Q: What does G0W0@ωB97X-D3(BJ)//ωB97X-D3(BJ) give for gaseous SiH2(NMe3) (name: dihydrido(trimethylamine)silicon) (remark: not checked against measurements)?
A: The E_B of occupied level 10 (numbered from the HOMO, degenerate levels grouped) is 21.0 eV, the E_B of occupied level 11 (numbered from the HOMO, degenerate levels grouped) is 23.9 eV and the E_B of occupied level 12 (numbered from the HOMO, degenerate levels grouped) is 30.0 eV.